Simulation summary

## trigonal ScCsSe2O8 in P-3m1
mTASK results
remark: doubtful
hole effective mass m_h* harmonically averaged over directions: 3.397 m0

## ZrAg3 in P4/nmm
PET-MAD-S 1.6 (machine-learned potential) results
compression modulus: 84 GPa

## tetragonal BaMg2LaNi in P4/mmm
N12-SX results
calculated band-gap energy: 0.00 eV

## tetragonal Ag2AlGaSe4 in I-4
DFT (LDA) results
CBM effective mass: 0.09 m0

## Nb3Co3Al2 in R32
hybrid DFT (HSE06) results
calculated band-gap energy: 0.00 eV

## AgAu3Hg4S4 in P-1, +1.5% biaxial strain in the (100) plane
hybrid DFT (HSE06) results
calculated minimum vertical band gap: 1.939 eV
E_strained − E_unstrained: 1.224 meV per atom
mean in-plane stress (negative in compression): 0.511 GPa

## cubic NpN in Fm-3m
hybrid DFT (HSE06) results
net magnetization: 1.78 μB/atom
observed: saturation moment per atom = 0.7 μB (NaCl type)

## orthorhombic Zr2Zn3Al3 in Pmmm
hybrid DFT (HSE06) results
remark: doubtful: it includes the strain energy of another functional's geometry
formation enthalpy: -0.50 eV/atom